Formula	Space group	Functional	Result	observed
monoclinic C₃H₂AgN₃O₂	P2₁/c, #14	r²SCAN+rVV10	pressure derivative of the band gap -73.8 meV/GPa; calculated band gap volume deformation potential 2.04 eV; calculated direct band gap deformation potential ∂Eg,dir/∂ln V 2.23 eV; K 27.7 GPa	-
C6H9ClCuN2O4	P-1	r²SCAN+rVV10	pressure derivative of the band gap -46.8 meV/GPa; calculated band gap volume deformation potential 0.89 eV; calculated direct band gap deformation potential ∂Eg,dir/∂ln V 0.54 eV; normalized volume derivative of the magnetic moment, (V/M)(dM/dV) 0.05; K 19.0 GPa	-
yttrium iron garnet (YIG)	-	r²SCAN+U	pressure derivative of the band gap -7.0 meV/GPa; calculated band gap volume deformation potential 1.15 eV; calculated direct band gap deformation potential ∂Eg,dir/∂ln V 1.88 eV; normalized volume derivative of the magnetic moment, (V/M)(dM/dV) 0.10; K 165 GPa	bulk modulus 163.97 GPa (garnet, cubic, 293 K, adiabatic, from single-crystal elastic constants, ultrasonic pulse)
hexagonal MnNa₆S₄	P6₃mc, #186	DFT-r2SCAN	pressure derivative of the band gap 68.4 meV/GPa; calculated band gap volume deformation potential -2.26 eV; calculated direct band gap deformation potential ∂Eg,dir/∂ln V -2.26 eV; normalized volume derivative of the magnetic moment, (V/M)(dM/dV) 0.01; K 33.0 GPa	-
CuSb6O8(SO4)2	P-1	r²SCAN+rVV10	pressure derivative of the band gap -16.0 meV/GPa; calculated band gap volume deformation potential 0.69 eV; calculated direct band gap deformation potential ∂Eg,dir/∂ln V 0.37 eV; K 43.4 GPa	-
orthorhombic SnIn₂S₄	Cmcm, #63	DFT-r2SCAN	pressure derivative of the band gap -40.7 meV/GPa; calculated band gap volume deformation potential 2.64 eV; calculated direct band gap deformation potential ∂Eg,dir/∂ln V -0.64 eV; K 65.0 GPa	-
monoclinic Ir₄Sr₇O₁₅	P2₁, #4	DFT-r2SCAN	pressure derivative of the band gap 9.5 meV/GPa; calculated band gap volume deformation potential -1.13 eV; calculated direct band gap deformation potential ∂Eg,dir/∂ln V -1.09 eV; K 119 GPa	-
triclinic CrAl₃Ca₄SiBO₁₄	P1, #1	r²SCAN+U	pressure derivative of the band gap -3.9 meV/GPa; calculated band gap volume deformation potential 0.43 eV; calculated direct band gap deformation potential ∂Eg,dir/∂ln V 0.45 eV; normalized volume derivative of the magnetic moment, (V/M)(dM/dV) 0.07; K 109 GPa	-
monoclinic Ga₄Hg₁₁As₄Br₁₆	C2/m, #12	r²SCAN+rVV10	pressure derivative of the band gap 139 meV/GPa; calculated band gap volume deformation potential -2.54 eV; calculated direct band gap deformation potential ∂Eg,dir/∂ln V -2.55 eV; K 18.3 GPa	-
NiSnSbO6	C2/c	r²SCAN+U	pressure derivative of the band gap -25.1 meV/GPa; calculated band gap volume deformation potential 3.33 eV; calculated direct band gap deformation potential ∂Eg,dir/∂ln V 3.32 eV; normalized volume derivative of the magnetic moment, (V/M)(dM/dV) 0.13; K 133 GPa	-
wurtsalt ZrZnN₂	-	DFT-r2SCAN	pressure derivative of the band gap 1.2 meV/GPa; calculated band gap volume deformation potential -0.24 eV; K 193 GPa	-
grossular garnet Al₂Ca₃Si₃O₁₂	-	DFT-r2SCAN	pressure derivative of the band gap 41.7 meV/GPa; calculated band gap volume deformation potential -7.13 eV; calculated direct band gap deformation potential ∂Eg,dir/∂ln V -7.13 eV; K 171 GPa	bulk modulus 166.6 GPa (grossular garnet, 300 K, isothermal, from adiabatic modulus)
Ca2GaIrO6	P21/c	DFT-r2SCAN	pressure derivative of the band gap -6.6 meV/GPa; calculated band gap volume deformation potential 1.20 eV; calculated direct band gap deformation potential ∂Eg,dir/∂ln V 1.11 eV; normalized volume derivative of the magnetic moment, (V/M)(dM/dV) 0.26; K 181 GPa	-
trigonal IrScBaO₆	P312, #149	DFT-r2SCAN	pressure derivative of the band gap -4.0 meV/GPa; calculated band gap volume deformation potential 0.32 eV; calculated direct band gap deformation potential ∂Eg,dir/∂ln V 0.43 eV; normalized volume derivative of the magnetic moment, (V/M)(dM/dV) 0.05; K 79.2 GPa	-
BiRu2O6	P-31m	DFT-r2SCAN	pressure derivative of the band gap -3.4 meV/GPa; calculated band gap volume deformation potential 0.48 eV; calculated direct band gap deformation potential ∂Eg,dir/∂ln V 1.35 eV; normalized volume derivative of the magnetic moment, (V/M)(dM/dV) 0.33; K 140 GPa	-
monoclinic C₂H₁₂ClNNa₂O₈P₂	P2₁/m, #11	r²SCAN+rVV10	pressure derivative of the band gap 91.8 meV/GPa; calculated band gap volume deformation potential -2.71 eV; calculated direct band gap deformation potential ∂Eg,dir/∂ln V -2.71 eV; K 29.5 GPa	-
Ba2YbRuO6	Fm-3m	DFT-r2SCAN	pressure derivative of the band gap 18.9 meV/GPa; calculated band gap volume deformation potential -2.86 eV; calculated direct band gap deformation potential ∂Eg,dir/∂ln V -2.91 eV; normalized volume derivative of the magnetic moment, (V/M)(dM/dV) 0.08; K 152 GPa	-
triclinic Ta₂CrF₁₂	P1̄, #2	r²SCAN+U+rVV10	pressure derivative of the band gap -119 meV/GPa; calculated band gap volume deformation potential 2.55 eV; calculated direct band gap deformation potential ∂Eg,dir/∂ln V 2.58 eV; normalized volume derivative of the magnetic moment, (V/M)(dM/dV) 0.01; K 21.5 GPa	-
tetragonal calcium nitride fluoride (Ca₂NF)	I4₁/amd, #141	DFT-r2SCAN	pressure derivative of the band gap 43.8 meV/GPa; calculated band gap volume deformation potential -3.05 eV; K 69.7 GPa	-
tetragonal SnZn₂SiAs₄	I4̄2m, #121	DFT-r2SCAN	pressure derivative of the band gap 38.0 meV/GPa; calculated band gap volume deformation potential -2.65 eV; calculated direct band gap deformation potential ∂Eg,dir/∂ln V -4.33 eV; K 69.8 GPa	-
monoclinic Y₂K₅Si₄O₁₃F	P2₁/m, #11	DFT-r2SCAN	pressure derivative of the band gap 67.6 meV/GPa; calculated band gap volume deformation potential -4.43 eV; calculated direct band gap deformation potential ∂Eg,dir/∂ln V -4.60 eV; K 65.5 GPa	-
rhombohedral RhGaSr₃O₆	R3̄c, #167	DFT-r2SCAN	pressure derivative of the band gap 43.9 meV/GPa; calculated band gap volume deformation potential -5.54 eV; calculated direct band gap deformation potential ∂Eg,dir/∂ln V -5.27 eV; K 126 GPa	-
hexagonal MoCaN₂	P6₃/mmc, #194	DFT-r2SCAN	pressure derivative of the band gap 7.8 meV/GPa; calculated band gap volume deformation potential -1.83 eV; calculated direct band gap deformation potential ∂Eg,dir/∂ln V 0.32 eV; K 234 GPa	-
triclinic V₄Si₄O₁₃	P1̄, #2	r²SCAN+U	pressure derivative of the band gap -4.7 meV/GPa; calculated band gap volume deformation potential 0.59 eV; calculated direct band gap deformation potential ∂Eg,dir/∂ln V 0.31 eV; normalized volume derivative of the magnetic moment, (V/M)(dM/dV) 0.12; K 125 GPa	-